Computed values

Tb2CuB8O16 in P21/c by r²SCAN+U -> magnetic moment at the copper sites with 4f moments omitted 0.74 Bohr magnetons
La3Pt2Zn2Si4 in Immm by r2SCAN meta-GGA -> shear modulus G 52.8 GPa, E-modulus 135 GPa, negative ratio of transverse to axial strain 0.28, theoretical density 7.70 g/cc, modulus of hydrostatic compression 101 GPa, Ranganathan–Ostoja-Starzewski anisotropy index 0.07
Zr6CoAs2 in P-62m by r2SCAN meta-GGA -> zz component of the Co electric-field-gradient tensor in its principal axis system 8.82 ×10²¹ V/m², asymmetry parameter of the electric field gradient at Co 0.00, Co quadrupolar coupling constant C_Q (absolute value) 89.6 MHz, position of the highest-frequency peak in the cobalt NQR spectrum 19.2 MHz, zz component of the As electric-field-gradient tensor in its principal axis system -1.35 ×10²¹ V/m², asymmetry parameter of the electric field gradient at As 0.00
Ba3Fe2NbO9 in P-3m1 by HSE06 hybrid DFT -> theoretical energy gap for one spin direction 2.58 eV
Rh2TaGe in I4/mmm by r2SCAN meta-GGA -> density of states at the Fermi energy including spin-orbit interaction 0.53 per eV per atom
Sc5Pb3 in P63/mcm by r2SCAN meta-GGA -> reflectance at 450 nm 46 %, reflectance at 550 nm 48 %, reflectance at 633 nm 52 %, reflectance at 650 nm 53 %
Bi4As3Te in Pm by r²SCAN+rVV10 -> zz component of the Te electric-field-gradient tensor in its principal axis system -12.3 ×10²¹ V/m², asymmetry parameter of the electric field gradient at Te 0.61
KAt in Fm-3m by r²SCAN+rVV10 shifted to the HSE06 gap -> direct absorption onset at α = 10 μm⁻¹ 4.80 eV, absorption coefficient at 589 nm from direct transitions 0.00 per μm, maximum theoretical PV efficiency for a 0.5-micrometer-thick absorber (direct absorption only) 0.0 %